1. beta-Cr2P2O7: the learned potential PET-OMATPES (at r²SCAN+U's structures) height above the mixture of other formulas by a learned potential 68 meV per atom, pressure by a learned potential at DFT's cell -1.6 GPa